First-principles data

Within rev-vdW-DF2, the sublimation 1/2 Al2(C17H32N3)2(OMe)2(Me)2(s) → AlC19H38N3O(g) (C17H32N3 has SMILES CCN(CC)C(=NC1CCCCC1)[N-]C1CCCCC1) (molecular crystal, space group C2/c, 2 formula units per primitive cell) (remark: this method missed its lab check on differences between like compounds) is found to have a zero-point energy difference (gas − solid) of -5.5 kJ mol⁻¹.
Within rev-vdW-DF2, the sublimation 1/2 Nb2(OiPr)8(OMe)2(s) → NbC13H31O5(g) (molecular crystal, space group P-1, 1 formula unit per primitive cell, hypothetical packing copied from the Ta analogue) (remark: this method missed its lab check on differences between like compounds) is found to have a zero-point energy difference (gas − solid) of -4.8 kJ mol⁻¹.
Within rev-vdW-DF2, solid Fe(C11H16N)2 (C11H16N has SMILES c1cc[c-](CN2CCCCC2)c1) (molecular crystal, space group P21/c, 2 formula units per primitive cell) (remark: this method missed its lab check on differences between like compounds) is found to have a zero-point energy difference (gas − solid) of -2.5 kJ mol⁻¹.
Within rev-vdW-DF2, solid Ca(C14H23)2(thf) (C14H23 has SMILES CC(C)c1cc(C(C)C)c(C(C)C)[cH-]1) (molecular crystal, space group C2/c, 2 formula units per primitive cell, hypothetical packing copied from the Sr analogue) (remark: this method missed its lab check on differences between like compounds) is found to have a zero-point energy difference (gas − solid) of -4.7 kJ mol⁻¹.
Within rev-vdW-DF2, solid Sc(C5HMe4)3 (C5HMe4 has SMILES Cc1c(C)c(C)[cH-]c1C) (molecular crystal, space group R-3, 2 formula units per primitive cell, hypothetical packing copied from the Lu analogue) (remark: this method missed its lab check on differences between like compounds) is found to have a zero-point energy difference (gas − solid) of -4.7 kJ mol⁻¹.
the sublimation 1/2 Ga2(tBu)4(CH5N2)2(s) → GaC9H23N2(g) (CH5N2 has SMILES C[N-]N) (molecular crystal, space group P21/c, 2 formula units per primitive cell, hypothetical packing copied from the Al analogue, an ordered model of a disordered crystal) was studied in rev-vdW-DF2 (remark: this method missed its lab check on differences between like compounds), where its zero-point energy difference (gas − solid) equals -4.4 kJ mol⁻¹.
Within rev-vdW-DF2, the sublimation Er2(OtBu)2(C5H5)4(s) → Er2(OtBu)2(C5H5)4(g) (molecular crystal, space group P21/c, 2 formula units per primitive cell) (remark: this method missed its lab check on differences between like compounds) is found to have a zero-point energy difference (gas − solid) of -2.2 kJ mol⁻¹.
Within rev-vdW-DF2, the sublimation 1/2 In2(C8H18As)2(Et)4(s) → InAsC12H28(g) (C8H18As has SMILES CC(C)(C)[As-]C(C)(C)C) (molecular crystal, space group P2/c, 2 formula units per primitive cell) (remark: this method missed its lab check on differences between like compounds) is found to have a zero-point energy difference (gas − solid) of -5.4 kJ mol⁻¹.